DFT results

reaction SnCl3(O2CH)(g) → SnCl3(g) + O2CH(g) | ωB97M-V//ωB97X-D3(BJ) (remark: not checked against measurements) | energy required to break the bond at T = 0 K: 3.65 eV
orthorhombic Hf0.5Zr0.5O2(100) on amorphous SiO2, Hf atom (bonded to 7 O at 2.06 to 2.46 Å; 2.0 Å from the defect's centre; 1.4 Å into the orthorhombic Hf0.5Zr0.5O2 from the interface) at an O vacancy (charge +2; 0.3 Å into the orthorhombic Hf0.5Zr0.5O2 from the interface) in a stack | HSE06 (remark: one small model of the interface; the alloy is an ordered stand-in; includes a wider rearrangement of the stack; atoms move off their sites; the defect has rebonded away from its first site) | net charge on Hf from ground-state IAO population analysis: 1.59 e
SiH2 adsorbed on fluorinated monoclinic HfO2(-111), with 18.3 F per nm², coverage 0.76 per nm², intact | r2SCAN+rVV10 (remark: the surface is metastable, as it has a lower form; a bond of the surface opens) | substrate deformation energy E_def,sub: 7.08 eV | adsorbate deformation energy: 0.53 eV | interaction energy between the distorted adsorbate and distorted surface: -8.92 eV | ΔEc,nl on adsorption (nonlocal dispersion term): -0.13 eV | change in zero-point energy upon adsorption: 0.24 eV | largest harmonic wavenumber of the adsorbed species: 2378 cm⁻¹
polar Pca2₁ phase of Hf0.5Zr0.5O2 with 18.8 cat.% Ce, zero pressure, single Hf13Zr13Ce6O64 SQS realization, uniform (no nucleation or domain walls) switching via Pbcm with through-plane O displacement past the cations | r2SCAN+rVV10 | V/N_cation at the transition state: 34.22 Å³ | calculated bandgap energy (at the transition state): 2.1 eV
reaction cymene* → cyclo[C(C(CH3)2)CHCHC(CH3)CHCH]* + H* on Ru(0001), cymene: p-cymene | optB88-vdW//rev-vdW-DF2 (remark: the same calculation in rev-vdW-DF2 missed its lab check) | forward barrier Ea,fwd, referenced to the adsorbed reactant: 0.17 eV | apparent activation barrier, referenced to the gas-phase reactant: -2.35 eV
dissociation of Ir(CH3C(CH2)CH3)(CO)3* into Ir(CO)3* and CH3C(CH2)CH3* on Al/Ir-terminated IrAl(110) | harmonic transition-state theory on r2SCAN+rVV10//rev-vdW-DF2 (remark: the same calculation in rev-vdW-DF2 missed its lab check on barriers; no saddle, and the path may rise further) | log10(k1/s⁻¹), forward step, T = 200 °C: 11.0 | log10(k1/s⁻¹), forward step, T = 300 °C: 11.3 | log10(k1/s⁻¹), forward step, T = 400 °C: 11.6 | log10 of the reverse rate coefficient in s⁻¹ per surface site at 300 °C, for unit coverages of the reacting species: 6.4
a-InZnO (In:Zn = 1:1), O atom (bonded to 4 Zn; 2.60 Å from the defect) at an O vacancy holding two H (charge 0; as two H on metals; the missing O was bonded to 3 In and 1 Zn; nearest metals Zn at 1.9 Å, In at 2.1 Å, In at 2.2 Å, In at 2.7 Å and Zn at 3.2 Å) | r²SCAN (remark: such values missed their lab check; a learned potential made the glass) | ¹⁷O C_Q: 2.16 MHz | quadrupolar asymmetry parameter ηQ: 0.51
amorphous In-Zn oxide (In:Zn = 5:1), O atom (bonded to 4 In; to 3 In without the defect; 2.70 Å from the defect) at an O vacancy (charge +2; the missing O was bonded to 4 In; nearest metals In at 2.1 Å, In at 2.2 Å, In at 2.4 Å, In at 2.8 Å and In at 3.6 Å) | r²SCAN (remark: not checked against measurements; a learned potential made the glass; without the cell's charged background, about 0.2 eV higher per unit of positive charge; with the core hole its sign may differ) | initial-state O 1s core-level binding energy shift relative to the O average in the defect-free film: -0.26 eV | O 1s BE shift (initial state only, same atom, defective minus pristine): 0.19 eV
a-GaZnO (Ga:Zn = 1:2), O atom (bonded to 1 Ga and 3 Zn; 2.93 Å from the defect) at interstitial H (charge -1; as a hydroxyl; nearest metals Zn at 2.4 Å, Ga at 2.5 Å, Zn at 2.5 Å, Zn at 2.5 Å and Ga at 3.0 Å) | r²SCAN (remark: such values missed their lab check; a learned potential made the glass; metals trap two of the electrons, and in HSE06 such forms are almost never as stable as charge +1) | ¹⁷O C_Q: 2.19 MHz | quadrupolar asymmetry parameter ηQ: 0.66
bare Si(100) p(2x2) slab with tilted dimers, recoil ejection of Si from the surface, kick along the outward normal to the Si atom, which has 4 Si-Si bonds to the surface and lies 1.46 Å below the highest atom, 1.18 nm² cell at 0 K | r2SCAN+rVV10 on r2SCAN geometries (remark: the same calculation in r2SCAN missed its lab check on differences between elements' cohesive energies) | vertical dissociation energy for removing a neutral silicon atom at fixed geometry: 8.23 eV
tetragonal ZrO2 (P42/nmc) whose cation sites are 6.25% Al and 3.12% Ce and whose O sites are 1.56% vacant for charge compensation, fully relaxed Zr29Al2CeO63 supercell, one special quasi-random structure | r²SCAN (remark: the same calculation in r2SCAN+rVV10 missed its lab check) | energy relative to the polar orthorhombic Pca2_1 phase: -29.8 meV per formula unit
one Zn interstitial in organosilicate glass (SiCOH) with one CH3 per Si, net charge 0, mean of per-cell minimum-energy sites | r²SCAN (remark: this method missed its lab check; the glass is a bond-switching model) | minimum interatomic distance to Zn: 2.42 Å
bare CoSi2(111), ending in a Si-Co-Si trilayer, N atom (bonded to 2 C and Si, and to Si of the surface; one of 2 alike) of intact adsorbed SiH2(NMe2)2, coverage 0.91 per nm² | r2SCAN on r2SCAN+rVV10 geometries (remark: partly dissociated, with a bond stretched by over 18%) | initial-state Bader charge of N (no core hole): -1.59 e | atoms-in-molecules (AIM) charge on N with the core vacancy present and its charge counted: -1.38 e | number of electrons gained by the adsorbate on core-hole formation from Bader analysis, which overestimates the charge transfer: 0.50
baddeleyite-type (P21/c) Hf0.75Zr0.25O2 with 4.69% of O sites left empty and no charge compensation of the vacancies, fully relaxed Hf24Zr8O61 supercell, one special quasi-random structure | HSE06 (remark: not checked against measurements) | calculated bandgap energy (counting any defect levels): 1.6 eV
Re-doped 2H-MoS2 (P63/mmc, 12.5% of Mo sites substituted, 2.3×10²¹ cm⁻³), bulk layered material, ordered neutral dopants, lattice constants fixed at pristine r2SCAN+rVV10 values, SOC neglected | LAK on r2SCAN+rVV10 geometries (remark: not checked against measurements) | energy of the conduction valley at K relative to the band edge (undoped host): 0.039 eV
CH2 adsorbed on Si0.5Ge0.5(100)-(2×1), with one H on each dimer atom, coverage 0.82 per nm², intact | HSE06-D3//r2SCAN+rVV10 (remark: not checked against measurements; one random arrangement of the alloy; at best metastable, as a reacted form is lower in r2SCAN+rVV10; a bond of the surface opens) | binding energy to the surface (negative if bound): -3.68 eV